{"compound": "single Re atom on freestanding monolayer 1H-MoS2 with a top-and-bottom S pair both substituted by O", "method": "r2SCAN+rVV10", "remark": "this method missed its lab check", "E_ads at the most favorable site, referenced to the isolated atom, positive for binding [eV]": 3.52, "ETS (through-sheet penetration, free atom = 0) [eV]": -0.19, "lowest-energy-site energy with respect to bulk rhenium [eV]": 4.44, "ΔETS for passing through the sheet (ref. bulk Re) [eV]": 7.77, "energy of the lowest-energy site referenced to the adatom on the pristine sheet [eV]": -1.83, "energy change from an adatom on the pristine sheet to the transition state for crossing the sheet [eV]": 1.50}
{"compound": "molybdenum", "space_group": "Im-3m, cubic", "system": "Si_Mo-C_i pair, 108-site supercell, 1.82 Å apart, sharing no host neighbours, C beside 5 Mo", "method": "PBEsol on rescaled r2SCAN geometries", "remark": "not checked against measurements; the interaction reaches far, so further shells and periodic images may matter", "pair binding energy (positive when binding is favorable) [eV]": 0.638}
{"compound": "copper", "space_group": "Fm-3m, cubic", "system": "Ni_Cu-N_i pair, 108-site supercell, 4.04 Å apart, sharing 1 host neighbour, N beside 6 Cu", "method": "PBEsol on rescaled r2SCAN geometries", "remark": "not checked against measurements", "pair binding energy (positive when binding is favorable) [eV]": -0.008}
{"compound": "Ru", "space_group": "P63/mmc", "system": "Si-C pair (Si on Ru's site and interstitial C), 96-site supercell", "method": "PBEsol on rescaled r2SCAN geometries", "remark": "not checked against measurements; the interaction reaches far, so further shells and periodic images may matter", "E_bind for the most energetically favourable geometry found (positive if bound) [eV]": 0.120}
{"compound": "one Si atom on free-standing monolayer 1H-WS2 with two S vacancies, one in each face and as close as they can be", "method": "HSE06-D3(BJ) on r2SCAN+rVV10 geometries", "remark": "barely checked against measurements", "adsorption energy E_ads at the most favourable site (referenced to the free atom, positive means bound) [eV]": 4.46, "energy of the deepest site relative to adsorption on the pristine sheet [eV]": -3.00}
{"compound": "cobalt", "space_group": "Fm-3m, cubic", "system": "Cu_Co-O_i pair, 108-site supercell, 3.05 Å apart, sharing 3 host neighbours, O beside 6 Co", "method": "r²SCAN", "remark": "not checked against measurements; r2SCAN overstates cobalt's moment", "pair binding energy (positive when binding is favorable) [eV]": 0.051}
{"compound": "ruthenium aluminide", "space_group": "Pm-3m, cubic", "system": "N-O interstitial pair, CsCl type structure, 108-site supercell, 4.22 Å apart, sharing 1 host neighbour, N beside 2 Al and 4 Ru, O beside 2 Al and 3 Ru", "method": "PBEsol on rescaled r2SCAN geometries", "remark": "not checked against measurements; the interaction reaches far, so further shells and periodic images may matter", "pair binding energy (positive when binding is favorable) [eV]": -0.094}
{"compound": "Mg adatom on a free-standing GaSe monolayer containing a single top-layer Se vacancy", "method": "RPBE on r2SCAN+rVV10 geometries", "remark": "the same calculation in r2SCAN+rVV10 missed its lab check; may not be converged; a lower state that displaces an atom of the sheet isn't counted", "E_ads at the most favorable site, referenced to the isolated atom, positive for binding [eV]": 0.18, "energy of the lowest-energy site referenced to the adatom on the pristine sheet [eV]": -0.25}
{"compound": "rhodium", "space_group": "Fm-3m, cubic", "system": "Al_Rh-N_i pair, 108-site supercell, 3.38 Å apart, sharing 3 host neighbours, N beside 6 Rh", "method": "PBEsol on rescaled r2SCAN geometries", "remark": "not checked against measurements", "pair binding energy (positive when binding is favorable) [eV]": 0.134}
{"compound": "one Se atom on free-standing monolayer h-BN with a 21.8° tilt boundary of pentagons and heptagons, with B-B bonds", "system": "the relaxed defect's two sides differ, and one is called the upper", "method": "RPBE-D3(0) on r2SCAN+rVV10 geometries", "remark": "barely checked against measurements", "adsorption energy E_ads at the most favourable site (referenced to the free atom, positive means bound) [eV]": 2.47, "energy of the deepest site relative to adsorption on the pristine sheet [eV]": -2.06}
{"compound": "lone vanadium adatom on suspended monolayer 1H-MoSe2 with one oxygen dopant replacing an Se atom of the upper face", "method": "rev-vdW-DF2 on r2SCAN+rVV10 geometries", "remark": "the same calculation in r2SCAN+rVV10 missed its lab check; a lower state that displaces an atom of the sheet isn't counted", "E_ads at the most favorable site, referenced to the isolated atom, positive for binding [eV]": 2.87, "energy of the lowest-energy site referenced to the adatom on the pristine sheet [eV]": -0.71}
{"compound": "one S atom on free-standing monolayer h-BN with a six-atom pore (one ring) whose 6 edge atoms are each terminated by one H", "method": "HSE06-D3(BJ) on r2SCAN+rVV10 geometries", "remark": "barely checked against measurements; a lower state that displaces an atom of the sheet isn't counted", "adsorption energy E_ads at the most favourable site (referenced to the free atom, positive means bound) [eV]": 1.12, "energy of the deepest site relative to adsorption on the pristine sheet [eV]": -0.34}
{"compound": "Al", "space_group": "Fm-3m", "system": "Cu-F pair (Cu on Al's site and F off-centre on a vacant Al site), 108-site supercell, 3.36 Å apart, on lattice sites 4.88 Å apart, sharing 2 host neighbours, F beside 3 Al", "method": "PBEsol on rescaled r2SCAN geometries", "remark": "the same calculation in r2SCAN missed its lab check on indium's pairs in Cu and Ag; may include binding to the vacancy beside F; may not be converged with the k-mesh", "pair binding energy (positive when binding is favorable) [eV]": 0.010}
{"compound": "nickel monosilicide", "space_group": "Pnma, orthorhombic", "system": "arsenic–carbon pair, where arsenic replaces silicon and carbon is displaced from the center of a vacant nickel site,, MnP type structure, 96-site supercell, 4.22 Å apart, on lattice sites 3.48 Å apart, sharing no host neighbours, C beside 4 Si and 1 Ni", "method": "RPBE on rescaled r2SCAN geometries", "remark": "not checked against measurements; may include binding to the vacancy beside C; the interaction reaches far, so further shells and periodic images may matter", "pair binding energy (positive when binding is favorable) [eV]": -0.064}
{"compound": "one lead atom on an unsupported 1T-phase PtSe2 monolayer with one selenium vacancy on the upper side", "method": "RPBE on r2SCAN+rVV10 geometries", "remark": "the same calculation in r2SCAN+rVV10 missed its lab check; may not be converged", "E_ads at the most favorable site, referenced to the isolated atom, positive for binding [eV]": 2.76, "ETS (through-sheet penetration, free atom = 0) [eV]": -0.23, "energy of the lowest-energy site referenced to the adatom on the pristine sheet [eV]": -1.75, "energy change from an adatom on the pristine sheet to the transition state for crossing the sheet [eV]": 0.77}
{"compound": "one scandium atom on an unsupported 1T-PtSe2 monolayer with two selenium vacancies, one on each side, at the closest possible distance", "method": "rev-vdW-DF2 on r2SCAN+rVV10 geometries", "remark": "the same calculation in r2SCAN+rVV10 missed its lab check; a lower state that displaces an atom of the sheet isn't counted", "E_ads at the most favorable site, referenced to the isolated atom, positive for binding [eV]": 6.39, "energy of the lowest-energy site referenced to the adatom on the pristine sheet [eV]": -2.16}